When WMo (Cmme) is calculated with optPBE-vdW, the density of states within about 0.2 eV of the Fermi level is 0.573 states/eV per atom and the mean Fermi velocity is 7.045 10⁵ m/s. We ran optB86b-vdW on SrCaBr2 (R-3m) (+1.5% uniaxial strain parallel to [1-100]) and found that its density of states within about 0.2 eV of the Fermi level is 0.612 states/eV per atom and its mean Fermi velocity is 3.295 10⁵ m/s.